When SrCu2O3 (Cmmm) is calculated with vdW-DF-cx, the volume is 13.1 Å³ per atom.